When the reaction Ru(EtCp)* + H2 → RuH* + EtCpH on amorphous Ta2O5 with 4.7 OH per nm², carrying the product of O-H* + Ru(EtCp)(dmpd) → O-Ru(EtCp)* + Hdmpd (1.27 nm² cell, gas at 10 Pa) is calculated with transition-state theory on rev-vdW-DF2//r2SCAN+rVV10 (remark: not checked against measurements; a bond of the adsorbed molecule is much longer than in the gas; from a constrained structure, not a true saddle; one patch of a glass that a learned potential made; the precursor's own reaction is doubtful; the slab has a lower form; with estimated vibrations), the log10 of the rate constant of the reaction from the adsorbed state in s⁻¹ (250 °C) is 5.4.
We ran transition-state theory on rev-vdW-DF2//r2SCAN+rVV10 on the reaction Ru(tmm)(CO)3 → Ru(tmm)(CO)2* + CO* (Ru(tmm)(CO)3 = tricarbonyl(trimethylenemethane)ruthenium) at a full inhibitor layer of butanethiol (bound by BuSH → C4H9S* + ½ H2; 5.0 per nm²) on 0.50 ML O/Mo(110) in the (2×1) phase (3-fold hollow sites) (1.82 nm² cell, gas at 10 Pa) (remark: not checked against measurements; a higher saddle may lie on the way; with estimated vibrations) and found that its log10 of the net rate per site in s⁻¹, ignoring competing reactions (150 °C) is -36.3, its log10 of the net rate per site in s⁻¹, ignoring competing reactions (250 °C) is -29.6 and its log10 of the net rate per site in s⁻¹, ignoring competing reactions (350 °C) is -25.2.
When the reaction N-H* + MoCl5 → N-MoCl4* + HCl at a full inhibitor layer of butanethiol (bound by BuSH + NH2* → C4H9S* + NH3; 3.4 per nm²), less one molecule per cell, on Si(100)-(2×1), with one NH2 and one H on each dimer, and every NH2 on the same side of the row (1.18 nm² cell) is calculated with HSE06-D3(BJ)//r2SCAN+rVV10 (remark: not checked against measurements; from a constrained structure, not a true saddle; the products lie above the transition state), the transition-state energy (relative to the separated reactants) is -0.66 eV and the shift of the transition-state energy by the inhibitor (inhibited less uninhibited surface, each at its best site) is 0.66 eV.
When the reaction Hf(NMe2)4 → C8H23HfN4* + H* (by C-H scission; Hf(NMe2)4 = tetrakis(dimethylamido)hafnium) at a full inhibitor layer of imidazole (bound by imidazole → C3H3N2* + ½ H2; 6.1 per nm²) on clean W(110) (1.48 nm² cell) is calculated with optB88-vdW//r2SCAN+rVV10 (remark: not checked against measurements; from a constrained structure, not a true saddle; the inhibitors move aside, over an unknown barrier), the transition-state energy (relative to the separated reactants) is 2.39 eV, the activation barrier (from the adsorbed state) is 3.25 eV and the shift of the transition-state energy by the inhibitor (inhibited less uninhibited surface, each at its best site) is 5.31 eV.
When the reaction O-H* + LaCp3 → O-La(C5H5)2* + CpH (LaCp3 = tris(cyclopentadienyl)lanthanum) at a full inhibitor layer of (dimethylamino)trimethylsilane (bound by SiMe3(NMe2) + H* → SiC3H9* + C2H7N; 2.5 per nm²), less one molecule per cell, on a-HfO2 with an OH site density of 6.7 sites/nm² (1.19 nm² cell) is calculated with r2SCAN+rVV10 (remark: one patch of a glass that a learned potential made), the Bader charge of the reacting La atom at the transition state is 1.94 e and the Bader charge of the reacting C atom at the transition state is -0.26 e.
We ran optB88-vdW//r2SCAN+rVV10 on the reaction MoO2Cl2 → MoO2Cl* + Cl* at a full inhibitor layer of octylphosphonic acid (bound by OctPO3H2 → PC8H18O3* + ½ H2; 5.0 per nm²) on bare TiN(100) slab (1.78 nm² cell) (remark: not checked against measurements) and found that its reaction energy (from the separated reactants to the adsorbed products) is 0.14 eV.
When H2 adsorbed on amorphous TiO2 with 4.1 OH/nm² after ruthenocene reacts as O-H* + RuCp2 → O-Ru(C5H5)* + CpH (1.46 nm² cell, gas at 10 Pa) is calculated with transition-state theory on HSE06-D3(BJ)//r2SCAN+rVV10 (remark: not checked against measurements; includes a rearrangement of the surface; one patch of a glass that a learned potential made), the log10 of the equilibrium fractional coverage by the intact molecule, ignoring reactions (250 °C) is -7.3.
When MoCl5 adsorbed on hydroxylated wurtzite ZnO(0001), with 5.6 bridging OH per nm² (1.08 nm² cell) is calculated with r2SCAN+rVV10 (remark: not checked against measurements; includes a rearrangement of the surface; the polar slab has an unscreened field), the molecular adsorption energy (negative if bound) is -4.81 eV.